Calculated properties

Task: estimate the r2SCAN result for Zn3Ru2Y (P6/mmm).
Answer: formation energy from the elements -0.2 eV per atom

Task: estimate the r2SCAN+D4 result for C8H6Te2 (P21/c).
Answer: minimum optical phonon frequency ω_min at the Γ point (imaginary modes negative) 29.45 cm-1, ⟨ε∞⟩ 3.867 and directionally averaged long-wavelength refractive index 1.967

Q: What does PBEsol give for KSmO2 (R-3m)?
A: The calculated bandgap is 0.0 eV.

Q: What does HSE06 give for Ni2La2O5 (C2/c) (under 4 GPa pressure)?
A: The maximum site-projected spin moment is 1.684 Bohr magnetons.

Q: What does r2SCAN give for Ti2Ni3Rh3 (R-3m)?
A: The ρ is 9.375 g/cm3, the mean nearest-neighbour (NN) spacing is 2.613 angstrom, the lattice parameter a is 5.292 angstrom, the unit-cell edge length c is 12.72 angstrom and the average nearest-neighbor distance at the 12-coordinate Ni site is 2.630 angstrom.

Q: What does LDA give for MnHg2PN4 (Fmm2)?
A: The magnetization M is 0.0 μB/atom.

Q: What does PBEsol give for Nb2LiNaTe4 (P-3m1)?
A: The effective mass of electrons is 0.46 mₑ.

Task: estimate the r2SCAN+D4 result for Cu3AsS4 (P-43m) (uniaxial [001] strain of +2%).
Answer: DOS near EF (about ±0.2 eV) 0.278 states/eV per atom